formula; space group; system; functional; remark; result
Tl4AsF; R-3m; -; SevenNet-0 (machine-learned potential); without LO-TO splitting; highest phonon wavenumber at q = 0 (without LO–TO splitting) 213 cm⁻¹
Mg3Cd3SeTe5; P3m1; +4.5% shear strain between [11-20] and [1-100]; PBEsol+D3(BJ); -; me* 0.11 m_e
Ag1 Ca1; Cmcm, #63; -; SCAN; -; calculated energy band gap 0.0 eV
C6 Mn1 Ni20 Sc2; Fm-3m, #225; -; PBE; -; total magnetic moment per atom 0.2 μ_B/atom